Computed values

reaction RhCp(CO)2* → Rh(cyclo[CCHCHCHCH])(CO)2* + H* on Rh(111) precovered with 5.1 O per nm², in-plane cell area 1.57 nm² / harmonic transition-state theory on optB88-vdW//rev-vdW-DF2 (remark: the same calculation in rev-vdW-DF2 missed its lab check on clean surfaces' barriers; may be too fast, as any rise to the separated fragments isn't counted) / log10 of the forward rate constant in s⁻¹ (200 °C) 0.6 / log10 of the forward rate constant in s⁻¹ (300 °C) 2.7 / log10 of the forward rate constant in s⁻¹ (400 °C) 4.2 / log10 of the reaction probability per collision from the gas (300 °C, if the layer doesn't block it) 0.0
diamond-cubic Ge in Fd-3m, Cr on Ge's site, charge -1, 3 unpaired electrons, no free-carrier scattering, 1e20 defects/cm³ / r2SCAN + T-matrix and Boltzmann transport (remark: this method missed its lab check on dopants that give free carriers; leaves out scattering by the defect's spin or reorientation) / mean phonon-defect scattering rate from the mass change alone (0.5 THz) 0.00087 ns⁻¹ / mean phonon-defect scattering rate from the mass change alone (1 THz) 0.015 ns⁻¹ / mean phonon-defect scattering rate from the mass change alone (1.5 THz) 0.10 ns⁻¹ / mean phonon-defect scattering rate from the mass change alone (2 THz) 0.73 ns⁻¹ / mean phonon-defect scattering rate from the mass change alone (3 THz) 3.2 ns⁻¹ / mean phonon-defect scattering rate from the mass change alone (4 THz) 2.0 ns⁻¹
reaction HCOOH* → HCO* + OH* on Ru(0001) precovered with 1.9 (Cp) per nm², in-plane cell area 1.59 nm² / harmonic transition-state theory on RPBE//rev-vdW-DF2 (remark: any barrier to entering the layer is left out; may be too fast, as any rise to the separated fragments isn't counted; a reactant or product has no intact minimum) / log10 of the reaction probability per collision from the gas (300 °C, if the layer doesn't block it) -9.0
gas-phase reaction SiF(CH3)3 → SiF(CH2)(CH3)2 + H / r2SCAN-D4//PBE0-D3(BJ) (remark: not checked against measurements) / reaction enthalpy at 298 K 407.2 kJ/mol
two-atom system of uncharged Rb and Cd in free space, pair energy minus the sum of the isolated-atom energies, lowest state found / scalar-relativistic Hartree-Fock (remark: not checked against measurements) / interaction energy (1.3 Å apart) 64.42 eV / interaction energy (1.4 Å apart) 45.21 eV / interaction energy (1.5 Å apart) 32.23 eV / interaction energy (1.6 Å apart) 23.33 eV / interaction energy (1.8 Å apart) 12.84 eV / interaction energy (2 Å apart) 7.555 eV
bond cleavage in isolated PH(OH)⁻ giving PH⁻ + OH / ωB97M-V//ωB97X-D3(BJ) (remark: not checked against measurements) / dissociation energy at 0 K 3.58 eV
monoclinic HfO2 in P21/c, vanadium (V, which isn't a vacancy) on Hf's site, net spin 1 μB at charge +2 and 0 μB at charge +1 / HISS (remark: the same atoms are lower as another defect; such values missed their lab check) / vertical emission energy if radiative (electron capture at charge +2) 4.35 eV
Ni2Si in Pnma, C migration by the interstitial mechanism / r2SCAN+rVV10 on rescaled r2SCAN geometries (remark: not checked against measurements) / migration barrier for diffusion in three dimensions (without zero-point energy) 1.47 eV / migration barrier for diffusion in three dimensions (with zero-point energy from r2SCAN) 1.44 eV
two-atom system of uncharged P and Sb in free space, lowest state found, classical two-body scattering using the repulsive portion of V(R), COM collision energy / scalar-relativistic Hartree-Fock (remark: not checked against measurements) / momentum-transfer cross section (at 100 eV) 4.26 Å² / momentum-transfer cross section (at 300 eV) 2.50 Å² / momentum-transfer cross section (at 1000 eV) 1.30 Å²
amorphous ternary oxide containing gallium and zinc in a mole ratio of 5 to 1, O atom (neighbours Ga at 1.77 Å (which has 3 O), Ga at 1.89 Å (5 O); 2.58 Å from the defect) at an O vacancy holding one H (charge 0; as H on metal; the missing O was bonded to 3 Ga; nearest metals Ga at 1.7 Å, Ga at 1.8 Å, Ga at 2.4 Å, Ga at 3.4 Å and Ga at 3.7 Å) / HSE06 on r2SCAN geometries (remark: not checked against measurements; a learned potential made the glass; this form is never the stable one in HSE06) / isotropic ¹⁷O hyperfine coupling -19.7 MHz / principal ¹⁷O hyperfine value (smallest in size) 2.7 MHz / principal ¹⁷O hyperfine value (middle in size) 3.6 MHz / principal ¹⁷O hyperfine value (largest in size) -65.4 MHz
gas-phase ion-pair formation e⁻ + AlMe2(NSi2H6) → AlMe(NSi2H6)⁺ (rearranged) + CH3⁻ + e⁻ / CCSD(T)//ωB97X-D3(BJ) (remark: not checked against measurements) / thermochemical threshold energy at 0 K 9.65 eV
loss of one Br atom from adsorbed Al(C2H5)3Br to the surface, forming Al(C2H5)3* and Br*, on Al-terminated Al3Ta(110) / optB88-vdW//rev-vdW-DF2 (remark: the same calculation in rev-vdW-DF2 missed its lab check; the barrier may be too low, as DFT didn't follow the whole path) / activation barrier from the adsorbed reactant 0.39 eV
In dangling bond (backed by two P and one O) with added H near the interface of Al2O3 on In-terminated InP(001), 0.4 Å deep in InP, from interface 1 at its cation-terminated top (001) face bordering Al2O3 / DFT-HSE06 (remark: one site in one model; includes a wider rearrangement of the stack; a lower structure may be missing; not checked against measurements) / binding energy (positive if bound) relative to interstitial H 9.1 Å into the InP (Fermi level at the VBM of InP) -0.66 eV / binding energy (positive if bound) relative to interstitial H 9.1 Å into the InP (Fermi level at mid-gap of InP) 0.66 eV
gas-phase electron-impact dissociative ionization e + SiHBr3 → SiBr3⁺ + H + 2e / r2SCAN-D4//ωB97X-D3(BJ) (remark: not checked against measurements) / thermochemical threshold energy at 0 K 11.22 eV
Al diffusion along the coincidence interface of Cu(111) with Ta-terminated WC-type TaN(0001), commensurate 4:3 interface supercell, rotated 30°, TaN strained -0.6%/-0.6% / RPBE (remark: the same calculation in r2SCAN missed its lab check; an idealized interface; may depend on the cell's width) / activation energy in the easiest direction minus the bulk's -0.75 eV / activation energy in the easiest direction minus the bulk's, plus the segregation energy -0.94 eV
the second transition state in the aqueous cleavage of the Ga-O bond of Ga(OH)2(H2O)-OGa(OH)2(H2O) (a cluster model of Ga2O3) by two HF, 3 further explicit waters, etchant at 1 mol/L, its parts already together, a path on which the metal first binds the new group; at this point: Ga-F forms / ωB97M-V/SMD//B3LYP-D4 / Ga-O Wiberg bond order (bond to the leaving group) 0.46 / intrinsic atomic orbital charge on the central Ga 1.39 e / intrinsic atomic orbital charge on the leaving O -0.84 e / Ga-F Wiberg bond order (forming bond) 0.12
gaseous Mo(OEt)⁻, quintet, anion of: ethoxomolybdenum / ωB97X-D3(BJ) / zero-point energy 1.877 eV
bare W(110), tricarbonyl(trimethylenemethane)ruthenium adsorbed on a full inhibitor layer of butanethiol (bound by BuSH → C4H9* + S* + ½ H2; 2.7 per nm²), 1.48 nm² cell / optB88-vdW//r2SCAN+rVV10 (remark: not checked against measurements) / molecular adsorption energy (negative if bound) -0.73 eV
the gas-phase dissociative electron attachment e⁻ + AlBr3(OMe2) → AlBr3⁻ + Me2O / ωB97M-V//ωB97X-D3(BJ) (remark: not checked against measurements) / thermochemical threshold energy at 0 K -0.08 eV
polar orthorhombic (Pca21) ZrO2 with Gd on 6.25% of the cation sites and F on 3.12% of the anion sites, stress-free, one quasi-random Zr30Gd2O62F2 cell / r2SCAN+rVV10 (remark: not checked against measurements) / Hill bulk modulus 206 GPa / Hill shear modulus 103 GPa
interstitial metal atom, In, in a-SiN:H with hydrogen concentration of 20 at.%, charge state +1, averaged over the lowest-energy site in each cell / DFT-r2SCAN (remark: the glass is a bond-switching model; the guest binds to a flaw of the glass in some cells) / Bader charge of In 0.77 e / net spin moment 0 μB
SiH3F* on Mo(111) / r2SCAN+rVV10//rev-vdW-DF2 (remark: the same calculation in rev-vdW-DF2 missed its lab check; some starts fell apart, so it may be short-lived) / adsorption energy (negative if bound) -1.73 eV / formation energy (against HF(g), SiH4(g) and H2(g)) -2.88 eV
aqueous cleavage of the Si-As bond of Si(OH)3-AsH2 (a cluster model of arsenic-doped silicon) by water, associative route in pure H₂O, 3 explicit waters in addition to the reactants / ωB97M-V/C-PCM//B3LYP-D4 (remark: this method missed its lab check; the change with temperature is unreliable) / log10 of the Eyring rate per bond in s⁻¹ (80 °C, in pure water) 1.0 / log10 of the Eyring rate per bond in s⁻¹ (160 °C, in pure water) 1.9
alpha-alumina, v(O)–v(O) pair, charge -1, spin 1/2, about Ci symmetry, nucleus: O with 4 Al at 1.84 to 1.97 Å, 3.04 Å from the atom with the most spin, mean of 2 alike / DD-PBE0 on HSE06 geometries / isotropic ¹⁷O hyperfine coupling a -19.8 MHz / axial ¹⁷O hyperfine coupling b (A∥ = a + 2b) -1.76 MHz / quadrupole coupling eQVzz/h of ¹⁷O 2.16 MHz / net spin on the atom (in its Voronoi cell) 0.014 electrons